DFT results

When a Sb dopant on a Nb site (site 3 of 3) in monoclinic Ti2Nb4N3 (Cm, no. 8) (substitution level 1/12) is calculated with r2SCAN, the density of states N(E) averaged over approximately E_F ± 0.4 eV is 0.432 states/eV per atom.
We ran HSE06 on a Ta dopant on a Nb site in hexagonal TiNbGaC (P-6m2, no. 187) (substitution level 1/8) and found that its density of states N(E) averaged over approximately E_F ± 0.4 eV is 0.237 states/eV per atom.
When an As dopant on a Sn site in tetragonal CaYSn2 (P4/mmm, no. 123) (substitution level 1/16) is calculated with PBEsol, the density of states N(E) averaged over approximately E_F ± 0.4 eV is 0.601 states/eV per atom.
We ran HSE06 on monoclinic Si8CGe7 (Pm, no. 6) and found that its density of states N(E) averaged over approximately E_F ± 0.4 eV is 0.035 states/eV per atom.
When trigonal Zr2Pt3S5Se5 (P3m1, no. 156) is calculated with rVV10 (remark: doubtful: the average over energy may be far from the value at the Fermi level itself, and can even change the other way), the density of states N(E) averaged over approximately E_F ± 0.4 eV is 0.161 states/eV per atom.
When a Be dopant on a Ge site in tetragonal Hf3Ge2 (P4/mbm, no. 127) (substitution level 1/12) is calculated with optB86b-vdW, the density of states N(E) averaged over approximately E_F ± 0.4 eV is 0.695 states/eV per atom.
We ran r2SCAN on tetragonal La6Rh4Pd (I-42m, no. 121) and found that its density of states N(E) averaged over approximately E_F ± 0.4 eV is 0.615 states/eV per atom.
We ran r²SCAN+rVV10+SOC on Ga substituting for Ge (site 2 of 4) in La2NiCuGe4 (C2) (1 in 16) and found that its density of states N(E) averaged over approximately E_F ± 0.4 eV is 0.350 states/eV per atom.
When a neutral In vacancy in rhombohedral ordered In0.25Ga0.75As0.75Sb0.25 (R3m, no. 160) (supercell of 32 atoms) is calculated with PBEsol, the density of states N(E) averaged over approximately E_F ± 0.4 eV is 0.208 states/eV per atom.
When a neutral Sr vacancy in trigonal SrAlSi2 (P-3m1, no. 164) (supercell of 32 atoms) is calculated with r2SCAN, the density of states N(E) averaged over approximately E_F ± 0.4 eV is 0.221 states/eV per atom.
When a neutral N antisite on the Si site in hexagonal Ti2SiN (P63/mmc, no. 194) (supercell of 32 atoms) is calculated with PBEsol, the density of states N(E) averaged over approximately E_F ± 0.4 eV is 0.442 states/eV per atom.
We ran HSE12 on a P dopant on a N site in Ti2ZnN MAX phase (substitution level 1/8) and found that its density of states N(E) averaged over approximately E_F ± 0.4 eV is 0.332 states/eV per atom.
When rhombohedral Co3AsO8 (R-3m, no. 166) is calculated with OFR2, the density of states N(E) averaged over approximately E_F ± 0.4 eV is 0.654 states/eV per atom, the spin polarisation near the Fermi level is -56.00 % and the largest on-site spin moment is 0.475 μB.
When a Re dopant on a Mn site in cubic WMn4Al (F-43m, no. 216) (substitution level 1/16) is calculated with LDA, the density of states N(E) averaged over approximately E_F ± 0.4 eV is 1.277 states/eV per atom and the largest on-site spin moment is 0.002 μB.
We ran HSE06 on a neutral Rh vacancy in orthorhombic Ba5RhAu2 (Pbam, no. 55) (supercell of 32 atoms) and found that its density of states N(E) averaged over approximately E_F ± 0.4 eV is 0.648 states/eV per atom.
When an O dopant on a N site in monoclinic Hf2ZrCN2 (C2/m, no. 12) (substitution level 1/10) is calculated with PBEsol, the density of states N(E) averaged over approximately E_F ± 0.4 eV is 0.266 states/eV per atom.
We ran r2SCAN on a Hf dopant on a Pd site in CsCl-type PdAl (Hf doping level: 6.25%) and found that its density of states N(E) averaged over approximately E_F ± 0.4 eV is 0.404 states/eV per atom.
When hexagonal YNiZn4 (P-6m2, no. 187) is calculated with LDA, the density of states N(E) averaged over approximately E_F ± 0.4 eV is 0.544 states/eV per atom.
When a Ge dopant on an Al site (next to 3 Ni and 3 Pd) in trigonal Zr2PdNi3Al2 (P3m1, no. 156) (substitution level 1/8) is calculated with r2SCAN, the density of states N(E) averaged over approximately E_F ± 0.4 eV is 0.549 states/eV per atom.
When Ga substituting for Pt in Pt2Cu3 (P42/m) (1 in 12) is calculated with OFR2, the density of states N(E) averaged over approximately E_F ± 0.4 eV is 0.508 states/eV per atom.
We ran LDA on Ru3As2 (P-3m1) and found that its density of states N(E) averaged over approximately E_F ± 0.4 eV is 0.720 states/eV per atom.
When tetragonal RhCo4Ga5 (P4/mmm, no. 123) is calculated with r2SCAN, the density of states N(E) averaged over approximately E_F ± 0.4 eV is 0.427 states/eV per atom, the spin polarisation near the Fermi level is 15.32 % and the largest on-site spin moment is 0.637 μB.
When Sc6GeTe3S2 (C2) is calculated with r²SCAN+SOC, the density of states N(E) averaged over approximately E_F ± 0.4 eV is 0.488 states/eV per atom.
When neutral O at an interstitial site in hexagonal Fr3As (P63/mmc, no. 194) (supercell of 24 atoms) is calculated with r²SCAN+D4, the density of states N(E) averaged over approximately E_F ± 0.4 eV is 1.069 states/eV per atom.